Task: estimate the PET-OMAD-S (machine-learned potential) result for InAl7N2As6 (Pmm2).
Answer: Debye temperature from elastic constants 351.8 K

Task: estimate the r²SCAN result for GaO$_4$Sb (Pnc2).
Answer: Debye temperature from elastic constants 605.8 K

Q: What does r²SCAN give for Cd$_2$Mg$_4$S$_3$Se$_3$ (P3m1)?
A: The Debye temperature from elastic constants is 256.9 K.

Task: estimate the PET-OMat-S+D3(BJ) (machine-learned potential) result for the silver gold sulfide AgAuS (C2/c).
Answer: Debye temperature from elastic constants 132.6 K